Within RPBE, Ru diffusion along the coincidence interface of Cu(111) with Ti(0001) (matched at 4:3 surface cells, rotated by 30°, Ti strained by -0.6% and -0.6%) (remark: the same calculation in r2SCAN missed its lab check; an idealized interface; metastable, as the host can rebuild around the defect; the defect probably lies lower away from the interface) is found to have a ruthenium interstitial or interstitialcy migration barrier in the [-101] direction of 0.36 eV and a ruthenium interstitial or interstitialcy migration barrier in the [1-21] direction of 0.36 eV.